First-principles data

With B3LYP-D4/C-PCM with no outer waters, we obtain for the monocation [Mg(C5H7O2)(H2O)4]⁺ in water solution (octahedral, singlet, ligand bound by 2 carbonyl O; ligand, in any protonation state: acetylacetonate) a highest harmonic frequency of 3842 cm-1.
With PBEsol, we obtain for the band of the O-H stretch of OH bonded to Si (2 modes per cell) at the reacting site before the step O-H* + Hf(NEtMe)4 → O-Hf(NEtMe)3* + HNEtMe on amorphous SiO2 surface model (OH coverage = 4.1 nm⁻²) (1.5 nm² cell) (remark: such values missed their lab check in r2SCAN+rVV10; one small patch, and a learned potential made the glass) a harmonic freq. (intensity-weighted avg.) of 3743 cm-1.
Calculations on H2S adsorbate on Si(111) with a complete Si–CH3 termination layer (coverage 0.87 per nm², intact) with rev-vdW-DF2//r2SCAN+rVV10 (remark: not checked against measurements) yield an energy of adsorption, negative when adsorption is favorable of -0.13 eV.
With r2SCAN, we obtain for an In atom (with a share of the trapped electrons; neighbours O at 2.20, 2.23 and 2.25 Å; nearest metal Zn at 2.69 Å; 4.03 Å from the defect) at interstitial H (charge -1; as a hydroxyl; nearest metals Zn at 2.5 Å, Ga at 2.8 Å, In at 2.9 Å, Zn at 3.0 Å and Ga at 3.1 Å) in amorphous InGaZnO4 (cooled at 270 K/ps) (remark: a learned potential made the glass; metals trap two of the electrons, and in HSE06 such forms are almost never as stable as charge +1; includes a lasting rearrangement of the glass) an additional s electron count in the atom's sphere compared with its defect-free value of 0.27.
Calculations on the fragmentation of an isolated ZrF4(NH3) molecule into ZrF4⁻ and NH3 upon electron attachment with B2GP-PLYP-D3(BJ)//ωB97X-D3(BJ) (remark: not checked against measurements) yield an Eth (thermochemical, 0 K) of 0.44 eV.
With RPBE//rev-vdW-DF2, we obtain for the reaction BH2OC(CH3)(CHC(CH3)(O))* → BHOC(CH3)(CHC(CH3)(O))* + H* on Mo(110) an activation energy (Ea) relative to the adsorbed reactant state of 0.17 eV and a transition-state level on the energy profile, with the gas-phase reactant as zero of -1.19 eV.
With rev-vdW-DF2 on r2SCAN+rVV10 geometries, we obtain for one Mn atom on free-standing monolayer 1T-ZrS2 with two S vacancies, one in each face and as close as they can be (remark: not checked against measurements; the empty opening is metastable) a trans-sheet penetration energy barrier measured from the as-landed position of 1.24 eV.
Calculations on a Si atom (in C3H9Si; bonded to 3 C, and to 3 Ru of the surface) of reacted SiHMe3 (split into C3H9Si (on Ru) and H (on Ru)) on clean Ru(0001) (coverage 0.99 per nm²) with RPBE ΔSCF on r2SCAN+rVV10 geometries (remark: its lab check passed, but had no case like this; other products may be lower) yield a BE(Si 2p3/2) relative to the Fermi edge with single-line experimental calibration of 99.67 eV.
Calculations on a surface Hf atom (bonded to 6 O, and to O of the adsorbate; 1.8 Å below the adsorbate-free surface's top heavy atom) beside intact adsorbed HCOOH on monoclinic HfO2(-111) hydroxylated to 2.3 bridged and 2.3 terminal OH groups/nm² (coverage 0.76 per nm²) with PBEsol ΔSCF on r2SCAN+rVV10 geometries (remark: its lab check passed, but had no case like this; at best metastable, as a reacted form is lower; less sure for a transition metal in a compound) yield a Hf 4f7/2 binding energy shift relative to the substrate peak of 0.22 eV.
Calculations on the reaction Hf(NMe2)4 → Hf(NMe2)3* + NMe2* (dissociative adsorption) on clean Rh(111) (0.99 nm² cell) with RPBE//r2SCAN+rVV10 (remark: not checked against measurements; its electronic state is in doubt; r2SCAN+rVV10's magnetism here may be an artefact) yield an adsorption energy before reaction (negative if bound) of 0.33 eV, a reaction energy ΔE, separated reactants → product of 1.03 eV and a reaction energy ΔE, separated reactants → product, at the most favorable site found of 0.47 eV.
Calculations on the etch step (*Ge)(*GeH)(*Si)Si(OH) + H2O(g) + H2O(g) → (*GeH)(*Si)Si(OH)2 + *GeH + H2O(g) (H2O breaking the Si-Ge back bond, with a second H2O as the proton's relay) on (2×1) Si0.5Ge0.5(100) with one hydrogen atom chemisorbed on each atom of the surface dimers (at the Si that starts bonded to O at 1.66, Si at 2.36, Ge at 2.40 and Ge at 2.47 Å, whose 2.40 Å bond breaks, 1.22 nm² cell) with r2SCAN+rVV10 (remark: its k-points omit Γ, so the gap may be too wide; one random arrangement of the alloy) yield a slab LUMO energy vs. vacuum after reaction, with any gas-phase product removed of -3.21 eV.
Calculations on the initial uptake of SnCl4 with no inhibitor on bare Si(100), with buckled dimers (p(2×2)) versus amorphous HfO2 with 6.7 OH per nm² (precursor at 10 Pa) with transition-state theory on rev-vdW-DF2//r2SCAN+rVV10 (no better than guessing on published processes) (remark: this method missed its lab check on sticking probabilities; first steps on ideal surfaces, not a film's selectivity; one patch of a glass that a learned potential made; the limits are for a further step that takes 1 s or no time; this approach missed its lab check on selectivity; uptake on HfO2 may be too high; uptake on bare Si may be too high) yield a lower limit on log10 of the uptake rate on the bare Si surface normalized to that on HfO2 at 400 °C of 0.2, a lower limit on log10 of the uptake rate on the bare Si surface normalized to that on HfO2 at 550 °C of 0.9, an upper bound on log10 of the ratio of the uptake rate on bare Si to that on HfO2 at 400 °C of 1.6 and an upper bound on log10 of the ratio of the uptake rate on bare Si to that on HfO2 at 550 °C of 2.0.